Computed values

MgGaAs (C2) by HSE06 => a 7.855 Å, lattice constant b 4.560 Å, unit cell dimension c 7.977 Å, theoretical density 4.141 g/cm³, average nearest-neighbor distance ⟨d$_{NN}$⟩ 2.565 Å, conventional unit-cell parameter β 108.5 degrees
Sc$_{4}$GaN$_{3}$ (P6$_{3}$/mmc), S$_\text{N}$ center (site 1 of 2), 16.7% S-doped by r²SCAN => a 3.249 Å, unit cell dimension c 25.01 Å, doped-site bond distance d$_{avg}$, averaged over the 6 nearest neighbours 2.574 Å, volume change per atom 5.598 %
Y4Zn3In (R-3m) by r²SCAN => a 5.112 Å, unit cell dimension c 25.11 Å
α-Ta2C (P-3m1) by r²SCAN => a 3.110 Å, unit cell dimension c 4.943 Å [experiment: a = 3.1, c = 4.93 Å (hexagonal)]
Fe6B2Si (Immm) by PBEsol => a 6.580 Å, lattice constant b 6.778 Å, unit cell dimension c 7.524 Å
HfSeTe (Pm) by r2SCAN+D3(BJ) => a 6.679 Å, lattice constant b 3.861 Å, unit cell dimension c 13.22 Å
Fe$_{6}$Ga$_{2}$N (P4/mmm), O$_\text{N}$ center, 1 in every 4 substituted by r²SCAN => a 3.768 Å, unit cell dimension c 7.450 Å, doped-site bond distance d$_{avg}$, averaged over the 6 nearest neighbours 1.979 Å, volume change per atom 0.659 %
L21 TiCu$_{2}$Al, Re$_\text{Cu}$ center, 25% Re-doped by r²SCAN => a 6.040 Å, doped-site bond distance d$_{avg}$, averaged over the 8 nearest neighbours 2.623 Å, volume change per atom 3.021 %
CdZn5S6 (R3) by r²SCAN => a 6.695 Å, unit cell dimension c 18.98 Å
Nb$_{2}$W$_{2}$Se$_{7}$Te (P1) by r2SCAN+D3(BJ) => a 3.412 Å, lattice constant b 5.907 Å, unit cell dimension c 13.48 Å
Pt$_{5}$Sn$_{2}$ (P4/mmm) by r²SCAN => a 4.022 Å, unit cell dimension c 7.597 Å
La$_{5}$PdCu$_{2}$ (Fmmm) by r²SCAN => a 10.40 Å, lattice constant b 10.40 Å, unit cell dimension c 16.32 Å
Hf$_{5}$Co$_{2}$Pt (Fmmm) by r²SCAN => a 9.035 Å, lattice constant b 9.704 Å, unit cell dimension c 13.11 Å
PtSi2 (Pnnm), Al substituting for Si, 1 in 16 by r²SCAN => a 5.682 Å, lattice constant b 6.039 Å, unit cell dimension c 2.807 Å, doped-site bond distance d$_{avg}$, averaged over the 6 nearest neighbours 2.598 Å, volume change per atom 0.477 %
HfCdGa$_{2}$ (C2/m) by r²SCAN => a 5.987 Å, lattice constant b 5.984 Å, unit cell dimension c 3.995 Å, theoretical density 9.986 g/cm³, average nearest-neighbor distance ⟨d$_{NN}$⟩ 2.907 Å, mean nearest-neighbour (NN) distance of cadmium for a coordination number of 12 2.938 Å
LiLa$_{2}$RuO$_{6}$ (C2/m), Re$_\text{Ru}$ center, 1 in every 4 substituted by r²SCAN (remark: not the ground state) => a 9.608 Å, lattice constant b 5.516 Å, unit cell dimension c 5.627 Å, doped-site bond distance d$_{avg}$, averaged over the 6 nearest neighbours 1.909 Å, volume change per atom 0.144 %